DFT results

formula & case & theory & remark & segregation energy relative to an interstitial site in bulk Ir (negative = favorable segregation) [eV] \\
\hline
Ir (fcc) sigma-9 (114)[1-10] symmetric tilt boundary containing H & most stable interstitial site, solute coverage of 1 atom per 1.25 nm² & r²SCAN & this method missed its lab check & -0.80 \\